## PdNi2S4 in I4_1/amd, neutral antisite Ni on the Pd sublattice, 28 atoms per supercell
N12 results
mean density of states in a window of roughly ±0.4 eV centred on EF: 0.626 states/eV per atom

## Cd2Zn6S5Te3 in P3m1, substitutional Cu impurity at the Zn site (site 5 of 6), sublattice concentration 1/18
r2SCAN meta-GGA results
cell parameter a: 4.050 angstrom
unit cell dimension c: 27.08 angstrom
mean dopant–neighbour distance over the 4 closest atoms: 2.454 angstrom
lattice volume change on a per-atom basis: -0.824 %

## hexagonal Mg3BN3, substitutional Se impurity at the B site, 25% Se-doped
vdW-DF2 results
computed electronic gap between occupied and empty levels: 0.000 eV

## TiNb4TaC6 in P1, neutral vacant C site (next to 5 Nb and 1 Ta), 36 atoms per supercell
DFT-LDA results
mean density of states in a window of roughly ±0.4 eV centred on EF: 0.343 states/eV per atom

## AlB3P2As2 in P3m1
HSE06 hybrid DFT results
remark: doubtful: it includes the strain energy of another functional's geometry
heat of formation: -0.15 eV/atom

## Ca2WO3F4 in Cc
DFT-LDA results
remark: doubtful: it includes the strain energy of another functional's geometry
heat of formation: -3.57 eV/atom

## SrRuSn3 in I4mm, (100) slab, 4.8 Å thick film
r2SCAN meta-GGA results
mean density of states in a window of roughly ±0.2 eV centred on EF: 0.747 states/eV per atom

## LiCNS in Pnma, neutral C-on-S antisite, 32-atom cell
evGW0@r²SCAN results
computed electronic gap between occupied and empty levels: 4.166 eV

## HfNbCSn, (10-10) slab, thickness: approx. 8 Å
DFT-LDA results
work function Φ: 3.95 eV

## CsLiI2 in P4/nmm
GW (G₀W₀@PBEsol) results
computed lowest direct band-gap energy E_dir: 5.510 eV

## La6Ir2CoAu in R3, substitutional Pt impurity at the Ir site (next to 1 Co and 6 La), sublattice concentration 1/6
HSE06 hybrid DFT results
mean density of states in a window of roughly ±0.4 eV centred on EF: 0.676 states/eV per atom

## Zn3SeTe2 in Cc, (010) slab, 6.3 Å thick film
DFT-LDA results
CBM depth below vacuum: 3.71 eV